Simulation summary

Within GGA-PBEsol, Pt₅PdFe₂V [Fmm2, No. 42] (remark: doubtful) is found to have a D(E) averaged from about 0.4 eV below to about 0.4 eV above EF of 0.746 states/eV per atom, a spin polarization around the Fermi energy of -28.70 %, a maximum spin magnetic moment on a single atom of 2.791 Bohr magnetons and an enthalpy of mixing ΔH_mix from the Fmmm end members VFe₂Pd₆ and VFe₂Pt₆ of -5.023 meV/atom.
PtSrSb(112̄0) [P6̄m2, No. 187] (film thickness 9.0 Å) was studied in MS-B86bl, where its D(E) averaged from about 0.2 eV below to about 0.2 eV above EF equals 0.689 states/eV per atom.
IrP₂ [P2₁/c, No. 14] was studied in r2SCAN+D3(BJ)-ATM, where its average volume per atom equals 15.1 Å3/atom.
Within r2SCAN meta-GGA, MoMgCaBaO₆ [F4̄3m, No. 216] is found to have an average volume per atom of 12.5 Å3/atom.